Calculated properties

| Compound | System | Method | Remark | Result |
|---|---|---|---|---|
| layer of adsorbed Al(CH3) on aluminum-terminated Ni2Al3 (10-11) | simulation cell of 1.21 nm² in the surface plane | rev-vdW-DF2 | not checked against measurements | E_form per adsorbate (mean, 0.8 nm⁻², reference states Al(s), CH4(g), H2(g)) -0.04 eV; E_form per adsorbate (mean, 4.1 nm⁻², reference states Al(s), CH4(g), H2(g)) -0.02 eV; E_form per adsorbate (mean, 5.8 nm⁻², reference states Al(s), CH4(g), H2(g)) -0.05 eV; E_form per adsorbate (mean, 8.3 nm⁻², reference states Al(s), CH4(g), H2(g)) 0.01 eV; E_form per adsorbate (mean, 9.1 nm⁻², reference states Al(s), CH4(g), H2(g)) 0.19 eV; E_form per adsorbate (mean, 9.9 nm⁻², reference states Al(s), CH4(g), H2(g)) 0.35 eV |
| CHC overlayer on the Al/Cu-terminated θ-CuAl2(101) surface | simulation cell of 1.41 nm² in the surface plane | optB88-vdW//rev-vdW-DF2 | not checked against measurements; the surface itself rearranges; lies above a mixture of thinner and denser layers in rev-vdW-DF2 | adsorbate formation energy averaged over the layer, 7.1 nm⁻², with chemical potentials set by CH4(g) and H2(g) 3.38 eV; adsorbate formation energy averaged over the layer, 9.9 nm⁻², with chemical potentials set by CH4(g) and H2(g) 3.59 eV |
| layer of adsorbed CH3C(NCH3)2 on the Co/Si-terminated CoSi2(110) slab | 1.62 nm² cell, Me-amd: N,N'-dimethylacetamidinate | RPBE//rev-vdW-DF2 | not checked against measurements; a forced packing, past saturation | integral formation energy per adsorbate at 4.3 nm⁻² coverage, vs. CH4(g), NH3(g) and H2(g) 6.76 eV; integral formation energy per adsorbate at 4.9 nm⁻² coverage, vs. CH4(g), NH3(g) and H2(g) 7.50 eV |
| atomic I adlayer on Al/Ru-terminated RuAl(110) | simulation cell of 1.01 nm² in the surface plane | r2SCAN+rVV10//rev-vdW-DF2 | not checked against measurements; the slab's lower magnetic state isn't used | mean formation energy per adsorbate at 1.0 per nm², against I2(g) -2.34 eV; mean formation energy per adsorbate at 2.0 per nm², against I2(g) -2.44 eV; mean formation energy per adsorbate at 3.0 per nm², against I2(g) -2.41 eV; mean formation energy per adsorbate at 3.9 per nm², against I2(g) -2.41 eV; mean formation energy per adsorbate at 4.9 per nm², against I2(g) -2.28 eV; mean formation energy per adsorbate at 5.9 per nm², against I2(g) -2.17 eV |
| C2H5-covered Al/Cu-terminated η2-CuAl(001) surface (axes b < c < a) | simulation cell of 1.23 nm² in the surface plane | optB88-vdW//rev-vdW-DF2 | not checked against measurements; the surface itself rearranges; at best metastable in rev-vdW-DF2; a forced packing, past saturation; may be far too high, as forms that rebuild the surface were set aside | adsorbate formation energy averaged over the layer, 9.7 nm⁻², with chemical potentials set by CH4(g) and H2(g) 1.74 eV |
| an adlayer of CH on Al-terminated D023-ZrAl3(110) | 1.47 nm² cell | r2SCAN+rVV10//rev-vdW-DF2 | not checked against measurements; the surface itself rearranges; at best metastable in rev-vdW-DF2 | adsorbate formation energy averaged over the layer, 12.2 nm⁻², with chemical potentials set by CH4(g) and H2(g) 1.90 eV |
| layer of adsorbed CH on aluminum-terminated NiAl (100) | simulation cell of 1.0 nm² in the surface plane | optB88-vdW//rev-vdW-DF2 | not checked against measurements; lies above a mixture of thinner and denser layers in rev-vdW-DF2 | adsorbate formation energy averaged over the layer, 6.0 nm⁻², with chemical potentials set by CH4(g) and H2(g) 1.06 eV |
| layer of surface-bound methylcyclopentadienyl groups on (100)-oriented rhodium | simulation cell of 1.82 nm² in the surface plane | rev-vdW-DF2 | not checked against measurements; a forced packing, past saturation | adsorbate formation energy averaged over the layer, 3.3 nm⁻², with chemical potentials set by CH4(g) and H2(g) 4.52 eV |
| HCOO-covered Ir(100) | simulation cell of 1.19 nm² in the surface plane | optB88-vdW//rev-vdW-DF2 | - | integral formation energy per adsorbate at 8.4 nm⁻² coverage, vs. H2O(g), CH4(g) and H2(g) 1.26 eV; integral formation energy per adsorbate at 10.1 nm⁻² coverage, vs. H2O(g), CH4(g) and H2(g) 1.76 eV |